Q: What does rev-vdW-DF2 give for H atom transfer from adsorbed NH3 to the Al-terminated RuAl(100) surface, leaving NH2*?
A: The d(N–H) at the transition state for the bond being cleaved is 1.46 angstrom, the ν_imag of the transition state (magnitude, slab frozen) is 1403 cm^-1, the net charge on the adsorbate at the saddle point (Bader partitioning) is -0.60 e and the ZPE(TS) − ZPE(reactant state) is -0.22 eV.

Task: estimate the LAK on r2SCAN geometries result for a Ga atom (neighbours O at 1.83, 1.84 and 1.91 Å; H at 1.58 Å; nearest metal Ga at 3.04 Å; 1.58 Å from the defect) at an O vacancy holding one H (charge 0; as H on metal; the missing O was bonded to 3 Ga; nearest metals Ga at 2.2 Å, Ga at 2.4 Å, Ga at 2.6 Å, Ga at 3.1 Å and Ga at 3.3 Å) in Ga2O3 with an amorphous structure (remark: a learned potential made the glass; this form is never the stable one in HSE06).
Answer: Ns↑ − Ns↓ in the atom's PAW sphere 0.001 electrons, on-site p spin magnetisation within the PAW radius 0.008 electrons and spin-up minus spin-down d occupation in the atom's PAW sphere 0.000 electrons

Task: estimate the DD-PBE0 result for an interstitial O2 molecule in amorphous In-Zn oxide (In:Zn = 2:1) (at a site beside a void where it rests at charge 0 as a triplet O2 molecule, with O bonded to Zn at 2.20 Å, and O bonded to Zn at 2.22 Å) (remark: a learned potential made the glass; not checked against measurements, and a related check on crystals missed; one site in one model; includes a lasting rearrangement of the glass).
Answer: (0/-) thermodynamic transition level below the conduction band edge 1.08 eV and (-/2-) thermodynamic transition level below the conduction band edge 1.03 eV

Q: What does DFT-r2SCAN give for the 180° domain wall on (100) in polar orthorhombic (Pca21) Hf0.5Zr0.5O2 (with the tetragonal pattern kept and the polar layers in register, cations ordered in planes that alternate along c, at -3% biaxial strain across the polar axis) (remark: not checked against measurements)?
A: The domain wall energy density is 293.4 mJ/m², the energy barrier for collective wall migration by one step (O remains in its cation tetrahedron) is 68.3 mJ/m² and the ΔP across the domain wall with O confined to its cation tetrahedron is 124.7 μC cm⁻².

Q: What does rev-vdW-DF2//r2SCAN+rVV10 give for MoO2Cl2 adsorbed on a full inhibitor layer of butanal (bound by butanal → C4H7O* + ½ H2; 4.0 per nm²) on pristine W(110) (1.48 nm² cell) (remark: not checked against measurements)?
A: The adsorption energy of the intact molecule, negative when bound is -1.10 eV.

Q: What does DFT-r2SCAN give for P on Si's site in HfSiO4 (I41/amd) (charge +1) (remark: such values missed their lab check)?
A: The initial-state O 1s core-level shift (CLS) in binding energy vs. pristine bulk, mean over 4 atoms 1.5 Å from the defect centre is 1.27 eV, the initial-state O 1s core-level shift (CLS) in binding energy vs. pristine bulk, mean over 4 atoms 3.3 Å from the defect centre is 0.32 eV and the initial-state O 1s core-level shift (CLS) in binding energy vs. pristine bulk, mean over 5 atoms 3.5 Å from the defect centre is 0.28 eV.

Q: What does r2SCAN (VASP) give for Sb replacing Ge at the coherent twin interface with (111) twin plane in Ge (Fd-3m) (charge 0, with its carrier, as in a heavily doped crystal) (remark: not checked against measurements)?
A: The segregation energy at the site closest to the fault plane (negative = bound) is -0.057 eV.

Task: estimate the HSE06 ΔSCF on r2SCAN+rVV10 geometries result for a surface O atom (bonded to 3 Hf, and to Zr of the adsorbate; 1.4 Å below the adsorbate-free surface's top heavy atom) beside intact adsorbed ZrCl4 on hydroxylated monoclinic HfO2(-111), with 2.3 terminal OH and 2.3 bridging OH per nm² (coverage 0.76 per nm²) (remark: its lab check passed, but had no case like this; at best metastable, as a reacted form is lower; a bond of the surface opens).
Answer: BE(O 1s) relative to E_vac of the surface prior to adsorption (single-line experimental calibration) 535.48 eV and O 1s core-level shift with respect to the substrate line 0.29 eV

Q: What does PBEsol + Boltzmann transport give for pristine, atomically flat bcc Mo(310) (primitive surface cell) (remark: the same calculation in r2SCAN missed its lab check)?
A: The diffuse scattering fraction 1 - p (0 for specular scattering) is 0.570, the resistivity increase due to surface scattering times film thickness, per surface, for thick films, averaged over the direction of current flow is 6.80 μΩ cm nm, the Δρ·d per surface, thick-film limit, I ∥ [001] is 7.01 μΩ cm nm, the Δρ·d per surface, thick-film limit, I ∥ [1-30] is 6.58 μΩ cm nm, the surface diffuseness 1 − p of the unrelaxed structure (0 = fully specular) is 0.595 and the (ρ − ρ_bulk)·d per surface of a thick film in the fully diffuse limit is 11.92 μΩ cm nm.

Q: What does CCSD(T)//ωB97X-D3(BJ) give for MoF4⁻ formation through loss of neutral NH2 in DEA to gaseous MoF4(NH2) (remark: not checked against measurements; some of this molecule's thresholds have a large triples correction)?
A: The thermochemical threshold at 0 K is 0.53 eV.

Q: What does RPBE give for Cl substituting for Al in Al3Lu (Pm-3m) (remark: not checked against measurements)?
A: The defect formation energy relative to the lowest-energy Cl site at the Al-rich limit where a native defect becomes spontaneous is 0.49 eV, the defect formation energy relative to the lowest-energy Cl site at the Lu-rich limit where a native defect becomes spontaneous is 0.00 eV and the ΔEf relative to the most stable Cl site (midpoint chemical potentials) is 0.00 eV.

Q: What does rev-vdW-DF2 with HSE06 band edges give for a P interstitial in cristobalite-like GeSe2 (I-42d) (with the pure elements as reservoirs) (remark: a lower state may be missing; not checked against measurements)?
A: The formation energy with the Fermi level at midgap is 1.53 eV and the most stable charge state with the Fermi level at midgap is -1 e.

Task: estimate the PBE0-D3(BJ) result for gaseous Al(MeCp)I2.
Answer: shortest center-to-ligand Al-C bond length 2.202 angstrom, longest Al–C distance, centre to ligand 2.251 angstrom, Al-I coordination bond length, from central Al to ligand I 2.521 angstrom, net atomic charge of the central Al (IAO analysis) 0.77 e and partial atomic charge of the central Al by Bader partitioning 2.27 e

Q: What does DFT-r2SCAN give for Sn at the (10-12)[1-210] symmetric tilt grain boundary of hcp Ru (substituting on the most open Ru site, one solute atom per 0.69 nm²) (remark: this method missed its lab check)?
A: The segregation energy relative to a substitutional site in bulk Ru (negative = favorable segregation) is -0.50 eV.

Task: estimate the r2SCAN+rVV10 result for coherently strained Pd on Zn(0001) (remark: this method missed its lab check on wetting).
Answer: Eb per atom at 1 ML vs. free atoms (positive = bound) 4.29 eV and energy per atom for the first ML to go subsurface, under the outermost substrate layer -0.49 eV

Q: What does r2SCAN+rVV10 give for wurtzite Al0.67Sc0.33N with In on 4.17% of the cation sites (stress-free, one quasi-random Al30Sc16In2N48 cell)?
A: The volume per cation is 23.40 Å3, the c/a ratio is 1.534 and the mean u parameter is 0.3944.

Q: What does PBE0-D3(BJ)//ωB97X-D3(BJ) give for GaFCl⁺ formation from gas-phase GaF2Cl (e⁻ + GaF2Cl → GaFCl⁺ + F + 2e⁻) (remark: not checked against measurements)?
A: The thermochemical threshold at 0 K is 13.65 eV.

Q: What does DFT-r2SCAN give for interstitial H in wurtzite ZnO (P63mc) (charge +1, C3v symmetry, local vibrational mode: the 3rd highest of 3, mostly of atoms other than the defect's H, in a phonon gap) (remark: its lab check passed, but had no case like this)?
A: The harmonic wavenumber is 335 cm^-1, the wavenumber ν̃ in the harmonic approximation for ²H on the defect's H site is 328 cm^-1 and the harmonic vibrational frequency with ¹⁸O substituted for ¹⁶O at an O site 0.97 Å from the defect H atom is 322 cm^-1.

Task: estimate the DFT-r2SCAN result for O at the coincidence interface between Ir(111) and bcc Ta(110) (one solute atom per 0.77 nm², matched at 6:5 surface cells, rotated by 19.5°, Ta strained by 0.8% and -1.3%) (remark: this method missed its lab check; an idealized interface, with no sites tried inside the Ta; the conductor would break within itself first).
Answer: Rice-Wang change in work of separation per solute atom, solute on the Ta fracture surface (negative if embrittling) -1.55 eV and work of separation with solute minus that without, per area (solute on the Ta side of the fracture) -0.32 J m⁻²

Task: estimate the DD-PBE0 on HSE06 geometries result for Al on Si's site next to a vacancy of C in 4H-SiC (P63mc) (4H polytype, charge -2, spin 1/2, on the hexagonal site of Si and the quasi-cubic site of C, about Cs symmetry, nucleus: Si with 4 C at 1.87 to 1.90 Å, 3.13 Å from the atom with the most spin, mean of 2 alike).
Answer: Voronoi atomic spin population ρ 0.014 electrons

Q: What does RPBE-D3(0) on r2SCAN+rVV10 geometries give for a single He atom on freestanding 1L h-BN with one V_N defect (the relaxed defect's two sides differ, and one is called the upper, at the transition state for passing through)?
A: The total spin magnetic moment is 1 μB.

Task: estimate the LAK + defect scattering theory result for a C interstitial in LiAl (Fd-3m) (remark: not checked against measurements).
Answer: dilute-limit defect resistivity per at.% 265 μΩ cm per at.%

Task: estimate the LAK on r2SCAN geometries result for an O atom (bonded to 3 Ga; 2.92 Å from the defect) at an O vacancy holding one H (charge +1; as H on metal; the missing O was bonded to 1 In and 2 Ga; nearest metals Ga at 1.8 Å, In at 2.1 Å, Ga at 2.8 Å, Ga at 3.2 Å and Ga at 3.2 Å) in amorphous In-Ga-Zn oxide (In:Ga:Zn = 1:3:2) (remark: such values missed their lab check; a learned potential made the glass).
Answer: C_Q (e²qQ/h) of ¹⁷O 4.75 MHz

Task: estimate the ωB97M-V/SMD//B3LYP-D4 with 12 explicit outer waters result for MoOCl(OH)3(H2O)- + Cl- + H+ = MoOCl2(OH)2(H2O)- + H2O (aqueous) (remark: not checked against measurements, and ωB97M-V/SMD's mean absolute error on binding constants is 1.8 log units).
Answer: log10(Keq) at T = 25 °C -0.7 and standard free energy of reaction (ΔG°_r, 25 °C) 3.9 kJ/mol